DFT results

Crystal & Symmetry & Functional & Volume [Å³ per atom] \\
\hline
ZrLi2Rb2Te4 & Ibam, No. 72 & r²SCAN & 36 \\